Computed values

With HSE06 hybrid DFT, we obtain for KRbLaYTe2S2 [P2/m] an E_f of -1.83 eV per atom. Calculations on monoclinic silver copper gallium fluoride Ag2CuGaF6 [C2/m] with HSE06 hybrid DFT (remark: doubtful: it relaxed to a cell whose proportions differ from the given one's by over 8%) yield an electron band mass of 0.76 m₀. With B3LYP, we obtain for tetragonal yttrium gallium aluminum nitride YGa3Al2N6 [P-4m2] a computed band gap of 3.29 eV. With r2SCAN meta-GGA, we obtain for tetragonal magnesium manganese nickel carbide MgMnNi2C [P4/mmm] (remark: not the ground state; doubtful) a Voigt–Reuss–Hill shear modulus of 69.72 GPa, an E_Hill of 180.4 GPa, a c11 of 285.8 GPa, a c12 of 107.1 GPa, a c13 of 67.13 GPa and a c33 of 266.4 GPa.